Calculated properties

formula & symmetry & case & functional & remark & result \\
\hline
m-zirconia & - & $\mathrm{Al_{Zr}}$–$\mathrm{V_{O}}$ complex, charge 0, spin 1/2, on the O site with 3 Zr at a mean 2.09 Å, about C1 symmetry, nucleus: Al with 5 O at 1.84 to 2.02 Å, part of the defect, 4.39 Å from the atom with the most spin & HSE06 & the isotropic part lacks core polarization & aluminum-27 A-tensor principal value closest to zero 20.0 MHz; intermediate-magnitude principal value of the ²⁷Al hyperfine tensor 20.1 MHz; aluminum-27 A-tensor principal value with the largest magnitude 25.4 MHz \\
decomposition of SiCl$_{4}$* to SiCl$_{3}$* + Cl* over Co/Si-terminated CoSi(100) in the presence of coadsorbed PF$_{3}$ (3.4 nm⁻²) & - & lateral cell area: 1.17 nm² & r²SCAN+rVV10//rev-vdW-DF2 & the same calculation in rev-vdW-DF2 missed its lab check on clean surfaces' barriers; DFT didn't follow the whole path; the slab's lower magnetic state isn't used & activation energy from the adsorbed reactant 0.43 eV; ΔΔE_TS (covered − clean, each vs. gas phase) -0.29 eV \\
In-Ga-O in the amorphous phase (In:Ga at. ratio 1:1) & - & O atom (of a hydroxyl; neighbours Ga at 2.15 Å (which has 5 O), In at 2.16 Å (5 O), In at 2.35 Å (6 O); H at 0.979 Å; 0.98 Å from the defect) at interstitial H (charge +1; as a hydroxyl; nearest metals Ga at 2.5 Å, In at 2.6 Å, In at 2.9 Å, Ga at 3.1 Å and Ga at 3.2 Å), 1 eV line broadening, absolute energy scale set by the measured peak of ZnO & LAK with a full core hole on r²SCAN geometries & not checked against measurements; a learned potential made the glass & O K-edge XANES peak height (absolute cross section, peak 1 of 2) 1.32 Mb; oxygen K-edge photoabsorption cross section at peak 2 of 2 0.94 Mb \\
IrSi & Pnma & P trapped at a vacancy of Si, P next to 6 Ir and 2 Si & r2SCAN & - & shortest P-Ir interatomic distance 2.35 Å; shortest P-Si interatomic distance 2.75 Å; off-center displacement of P from the vacancy at the nearest ideal Si site 0.01 Å \\
bare wurtzite ZnO(10-10) & - & F atom (in F5Mo; bonded to Mo; F-Mo 1.83 Å) of reacted MoF6 (split into F5MoO (with O from the slab, on Zn) and F (on Zn)), coverage 0.75 per nm² & r²SCAN ΔSCF on r²SCAN+rVV10 geometries & not checked against measurements; other products may be lower & F 1s CLS in the initial-state approximation, relative to F bonded to Mo in isolated MoF$_{6}$ molecules -1.19 eV \\
Re_2 cluster on the clean distorted cubic TaN(100) surface & - & most favorable adsorption geometry found, cluster unreacted with the surface & RPBE & the same calculation in r2SCAN+rVV10 missed its lab check; rests on an intact structure that is metastable against reacting with the surface; a soft, vacancy-free slab, unlike the real crystal & average adatom–adatom binding energy per atom of the cluster, isolated-adatom reference (positive = attractive) 0.68 eV; energy required to detach a single atom from the cluster onto the bare surface as an isolated adatom 1.37 eV; formation energy per atom with respect to bulk metal 2.85 eV; E$_{bind}$ per atom, free-atom reference (positive = stable) 4.19 eV \\
amorphous Ga-Zn oxide (Ga:Zn = 2:1) & - & O atom (bonded to 3 Ga; 3.55 Å from the defect) at interstitial H (charge -1; as H on metal; nearest metals Ga at 1.6 Å, Ga at 2.5 Å, Ga at 2.9 Å, Ga at 3.0 Å and Ga at 3.2 Å) & r2SCAN & such values missed their lab check; a learned potential made the glass; usually not the lowest form at this charge & ¹⁷O quadrupole coupling constant (C_Q) 5.98 MHz; asymmetry parameter η of the electric field gradient tensor 0.68 \\
the reaction Ir(CH2CHCH2)(CO)3(g) + 19/2 O3(g) → Ir(s) + 6 CO2(g) + 2 H2(g) + 19/2 O2(g) + 1/2 H2O(g) & - & - & CCSD(T) with measured sublimation enthalpies & - & ΔH$_{rxn}$(298 K) -36.29 eV \\
amorphous multicomponent oxide with In, Ga and Zn cations in a mole ratio of 3:1:1 & - & O atom (bonded to 2 In and 1 Ga; 2.75 Å from the defect) at interstitial H (charge +1; as a hydroxyl; nearest metals Ga at 2.4 Å, In at 2.6 Å, In at 2.7 Å, Zn at 2.8 Å and In at 3.0 Å) & HSE06 on r²SCAN geometries & such values missed their lab check; a learned potential made the glass & ¹⁷O quadrupole coupling constant (C_Q) 6.01 MHz \\
N on O's site near the interface of SiO2 on the polar faces of 4H-SiC & - & 0.9 Å into the amorphous SiO2 from interface 1, the Si face, (0001), of 4H-SiC against SiO2, at a site bonded to 2 Si & r2SCAN & one site in one model; its rebonding leaves an atom further out short of a bond; the same calculation in HSE06 missed its lab check & effective correlation energy U_eff at charge state 0 1.26 eV \\
Ru2Al3 & I4/mmm & free-standing 0.66 nm thick (101) film, 11 atomic layers, both faces Al-terminated and cut 0.58 Å above the next Al layer & r2SCAN & - & optimized spacing between layers 1 and 2, counted from the top surface 0.338 Å; optimized spacing between layers 2 and 3, counted from the top surface 0.622 Å; optimized spacing between layers 3 and 4, counted from the top surface 0.427 Å \\
wurtzite aluminum nitride & - & $\mathrm{Pd_{Al}}$ center, charge 0, spin 3/2, about C3v symmetry, nucleus: N with 3 Al at 1.86 to 1.88 Å and 1 Pd at 2.08 Å, 2.08 Å from the atom with the most spin, mean of 4 alike & DD-PBE0 on HSE06 geometries & - & ¹⁴N isotropic hyperfine coupling constant 8.12 MHz; axial part b of the ¹⁴N hyperfine interaction (A∥ = a$_{iso}$ + 2b) 4.07 MHz; C$_{Q}$(¹⁴N) 2.31 MHz; ∫(ρ↑ − ρ↓) dV over the atom's Voronoi cell 0.321 electrons \\
α-cristobalite SiO2(101) with 4.9 single silanols per nm² & - & band of the Si-O stretch of OH bonded to Hf and Si (one mode per cell) at the reacting site before the step O-HfCl3* + H2O2 → O-HfCl2(OOH)* + HCl (earlier: HfCl4 binds at O-H and loses Cl as HCl), 1.6 nm² cell & r²SCAN+rVV10 & not checked against measurements; less sure, as it couples to atoms that were held & IR intensity per cell with the field normal to the surface 32 km/mol \\
zinc-blende cadmium telluride & - & $\mathrm{Pt_{i}}$ center & HSE06 & a lower state may be missing; this method missed its lab check on levels & spectral width of the emission at T = 300 K (e⁻ capture, initial q = +1) 0.25 eV \\
carbon & Fd$\bar{3}$m & $\mathrm{Ag_{C}}$ center, charge -2, spin 1/2, about Cs symmetry, nucleus: C with 4 C at 1.52 to 1.55 Å, 2.32 Å from the atom with the most spin, mean of 2 alike & HSE06 & - & ¹³C hyperfine tensor eigenvalue with the smallest absolute value 30.4 MHz; intermediate-magnitude principal value of the ¹³C hyperfine tensor 30.5 MHz; principal ¹³C hyperfine coupling constant of largest magnitude 40.2 MHz; core-polarization contribution to the ¹³C isotropic hyperfine coupling constant -2.75 MHz \\
additional nickel atom in the amorphous TiO$_{2}$ matrix & - & E$_{F}$ at midgap & r²SCAN+rVV10 on r²SCAN geometries & not checked against measurements; a learned potential made the glass & stable charge state q 2 e \\